Co1 Th3 [Cmcm] by DFT (PBEsol) → theoretical density 12.44 g/cm³, D(EF) 1.10 per eV per atom
Au2Ga2Sn [P63/mmc] by DFT (r2SCAN) → theoretical density 10.62 g/cm³, decomposition energy ΔEd (compound minus competing phases) -10 meV per atom, crystal binding energy relative to isolated atoms 3.35 eV per atom, D(EF) 0.31 per eV per atom
B3 Co2 Mn1 [Pnma] by DFT (r2SCAN) → theoretical density 7.19 g/cm³, decomposition energy ΔEd (compound minus competing phases) 48 meV per atom, crystal binding energy relative to isolated atoms 5.51 eV per atom, D(EF) 0.27 per eV per atom
Li1 Lu1 Sr1 Te3 [Cmcm] by r2SCAN+rVV10 → theoretical density 6.11 g/cm³, crystal binding energy relative to isolated atoms 4.23 eV per atom
Cs1 Cu1 F5 Tl2 [P4/mbm] by DFT (r2SCAN) → theoretical density 6.74 g/cm³, decomposition energy ΔEd (compound minus competing phases) 28 meV per atom, crystal binding energy relative to isolated atoms 3.58 eV per atom
Tl2O [R-3m] by r2SCAN+rVV10 → theoretical density 10.36 g/cm³, decomposition energy ΔEd (compound minus competing phases) -82 meV per atom, crystal binding energy relative to isolated atoms 3.20 eV per atom; vs measured: density = 10.36 g/cm³ (rhombohedral), cohesive energy = 2.69 eV per atom (heats of formation)
Rb3Au2I [P-3m1] by r2SCAN+rVV10 → theoretical density 5.01 g/cm³, decomposition energy ΔEd (compound minus competing phases) 80 meV per atom, crystal binding energy relative to isolated atoms 2.59 eV per atom
Fe1 Mn2 Pd6 Zn1 [I-4m2] by DFT (r2SCAN) → theoretical density 9.96 g/cm³, crystal binding energy relative to isolated atoms 4.08 eV per atom, D(EF) 0.413 per eV per atom
Pd3 Zn4 [C2/m] by DFT (r2SCAN) → theoretical density 9.84 g/cm³, decomposition energy ΔEd (compound minus competing phases) 39 meV per atom, crystal binding energy relative to isolated atoms 3.09 eV per atom, D(EF) 0.25 per eV per atom
Ge1 O4 Ti1 [Cmmm] by DFT (r2SCAN) → theoretical density 5.17 g/cm³, crystal binding energy relative to isolated atoms 5.88 eV per atom
Be2 Ni2 Si1 [P3m1] by DFT (PBEsol) → theoretical density 5.20 g/cm³, D(EF) 0.33 per eV per atom
Ag2 As1 Au1 S4 [Pmn2₁] by r2SCAN+rVV10 → theoretical density 5.88 g/cm³, decomposition energy ΔEd (compound minus competing phases) 78 meV per atom, crystal binding energy relative to isolated atoms 3.26 eV per atom